First-principles data

compound	symmetry	case	method	average binding energy per Na atom in the voids [eV]	average Na insertion potential vs. Na metal [V]	volumetric strain ΔV/V_0 due to filling with Na [%]	sodium uptake in atoms per formula unit
Rb2V3O8	P4bm	element: Na	r2SCAN+U	0.90	0.90	0.1	0.5